Crystal	Symmetry	System	Method	Remark	Result
thallium lead zirconium selenide (Tl2PbZrSe4)	C2/c, No. 15	-	DD-r2SCANH with spin-orbit coupling	-	calculated energy gap 1.07 eV
lanthanum scandium telluride (La4ScTe5)	R-3m, No. 166	-	r2SCAN+rVV10	-	magnetization M 0.00 Bohr magnetons per atom
zinc beryllium oxide (ZnBeO2)	Pna21, No. 33	-	vdW-DF3-opt2	-	heat of formation -2.24 eV atom⁻¹
HfW2O8	P213	-	HSE06	-	heat of formation -2.53 eV atom⁻¹
Ta-W compound TaW	Cmmm, No. 65	-	r2SCAN+rVV10, from the optical spectrum	-	free-carrier plasma frequency ωp 7.83 eV
Zr3AuS	Cmcm	-	r²SCAN	-	bulk elastic modulus 134 GPa
hafnium germanide (HfGe)	Cmcm, No. 63	(010) face	r²SCAN	-	electron work function 4.43 eV
orthorhombic platinum monogermanide	-	(011) face	r2SCAN+rVV10	-	electron work function 4.87 eV
lithium scandium arsenide (Li3ScAs2)	P-3m1, No. 164	-	G0W0 from r2SCAN	-	inelastic lifetime τ of 2 eV electrons in the G0W0 approximation 20.4 fs; hot-electron inelastic mean free path at 2 eV calculated with G0W0 3.9 nm; hot-electron inelastic mean free path at 5 eV calculated with G0W0 1.5 nm
hafnium zirconium nitride (Hf4ZrN4)	I4/m, No. 87	-	r²SCAN	-	degree of current spin polarization (negative when minority-spin dominated) 0.00 %; ħω_p (minimum over directions) 4.08 eV; highest Drude plasma frequency along any direction 4.66 eV; ρλ 13.3 10⁻¹⁶ Ω m²; ρ0λ along the optimal transport axis 12.4 10⁻¹⁶ Ω m²; worst-axis ρλ product 15.5 10⁻¹⁶ Ω m²
TlBiSe2	R-3m	-	r²SCAN	-	G-modulus 22 GPa; Young's modulus E 55 GPa
rock-salt titanium nitride	Fm-3m, No. 225	-	r²SCAN	-	relative spread of the superconducting gap over the Fermi surface (r2SCAN, with any SOC correction) 36 %; London magnetic penetration depth of the defect-free crystal (r2SCAN plus any SOC correction) 33 nm; ξ0 (clean limit, r2SCAN + any SOC correction) 49 nm; λ × mean-squared phonon energy from r2SCAN (SOC correction included, if any) 1271 meV²; α²F-weighted log-average phonon energy from r2SCAN, including any correction for SOC 33.6 meV
Y-V-Ni-Sn compound YVNi2Sn2	R3m, No. 160	(11-20) face, spin-restricted	r²SCAN	-	electron work function 4.07 eV
CsCl-type MgRh	-	-	GGA-PBEsol	-	magnetization M 0.00 Bohr magnetons per atom
tantalum cobalt silicide (Ta2Co3Si)	P63/mmc, No. 194	(0001) face	r²SCAN	-	surface energy per unit area 2.74 J m-2
SrMn2O(PO4)2	C2, No. 5	-	Boltzmann equation in r2SCAN+U	without scattering by spins	κL,max/κL,min at room temperature from the r²SCAN+U phonon BTE 2.92; minimum over directions of the lattice thermal conductivity κl at room temperature from Boltzmann transport using r2SCAN with a Hubbard U correction 1.19 W/mK; average lattice thermal conductivity at room temperature (r2SCAN+U) 2.29 W/mK
yttrium rhodium gallium germanide (YRhGa3Ge)	I4/mmm, No. 139	-	r²SCAN	-	G-modulus 44 GPa; Young's modulus E 114 GPa
hafnium titanium oxide (Hf7TiO16)	P1, No. 1	temperature: 300	HSE06	-	largest principal value of the lattice thermal conductivity tensor at room temperature (HSE06, phonon BTE) 4.04 W/mK; HSE06-BTE average κ_lat at room temperature with no isotope scattering 3.52 W/mK; relative weight of the four-phonon channel in the scattering of phonons that carry heat, from HSE06-based Boltzmann transport at room temperature 7.0 %; Λ at κ_cum/κL = 0.5 (HSE06 phonon BTE, 300 K) 24.3 nm; lattice thermal conductivity along the a axis at room temperature from the Boltzmann transport equation with HSE06 3.73 W/mK; lattice contribution to the thermal conductivity along b at room temperature (Boltzmann transport, HSE06 hybrid functional) 3.69 W/mK
nickel indium germanide (Ni3InGe2)	P6/mmm, No. 191	-	r²SCAN	-	G-modulus 67 GPa; Young's modulus E 175 GPa
disilicon dinitride oxide	Cmc21, No. 36	(100) face	GGA-PBEsol	-	surface energy per unit area 2.56 J m-2
lutetium bismuth oxide (LuBiO3)	R3c, No. 161	-	r²SCAN	-	heat of formation -2.52 eV atom⁻¹
CaCdSeS	P3m1	-	r2SCAN+rVV10	-	magnetization M 0.00 Bohr magnetons per atom
calcium tin selenide (Ca3SnSe4)	P4/mmm, No. 123	-	r2SCAN+rVV10	-	calculated energy gap 0.49 eV
magnesium titanium oxide (Mg2Ti3O8)	P63mc, No. 186	-	r2SCAN+U	-	atomic volume 10.9 Å³ per atom
α-Na2PtO3	-	(001) face	r²SCAN	-	ionisation energy 1.29 eV
rubidium copper oxide (RbCu3O2)	P-3m1, No. 164	(0001) face	r²SCAN	may be polar	surface energy per unit area 0.64 J m-2
Cu15Si4	I-43d	-	r²SCAN	-	heat of formation -0.08 eV atom⁻¹
Zn3Cr3O8	R-3m	-	r²SCAN	-	maximum local magnetic moment 2.23 μB; μ0M 0.64 T; abs((N_↑ − N_↓)/(N_↑ + N_↓)) at EF 100 %; energy of the lowest non-ferromagnetic order relative to the ferromagnetic state 11 meV per magnetic atom
Y-Fe-Co compound Y2Fe2Co15	R-3m, No. 166	-	r²SCAN	-	G-modulus 66 GPa; Young's modulus E 174 GPa
NbIBr3	Immm, No. 71	(011) face	r2SCAN+rVV10	-	surface energy per unit area 0.12 J m-2
titanium nickel carbide (Ti4NiC2)	Cmcm, No. 63	-	r²SCAN	-	width of the photon-energy range with indefinite permittivity 0.00 eV; chroma C* 3; perceptual lightness L* 72; CIE a* 1; b* component in CIE L*a*b* color space -3; minimum plasma frequency over polarization directions 1.59 eV
Na2HgGeO4	I-4, No. 82	-	r²SCAN	-	bulk elastic modulus 70 GPa